DFT results

PBEsol predicts that CsKBaMnBr$_6$ (#156) has a highest Γ-point phonon frequency of the simulation cell of 182.8 1/cm and a largest local spin magnetic moment μ$_{spin}$ of 4.471 Bohr magnetons.
PBEsol gives MoW3O12 (Pm) a highest Γ-point phonon frequency of the simulation cell of 1031 1/cm.
PBEsol predicts that Ti$_6$AgIn (#200) has a highest Γ-point phonon frequency of the simulation cell of 313.6 1/cm, a polycrystalline Poisson's ratio ν (Hill average) of 0.281, a longitudinal sound velocity v$_l$ (polycrystalline) of 5.745 km/s, an isotropic aggregate V$_S$ of 3.171 km/s and a Debye characteristic temperature from elastic data of 411.1 K.
r²SCAN predicts that LuInO$_2$F$_2$ (#7) has a highest Γ-point phonon frequency of the simulation cell of 630.4 1/cm and a ΔH$_{mix}$ relative to InOF (P21/c) and LuOF (P21/c) of 21.22 meV per atom.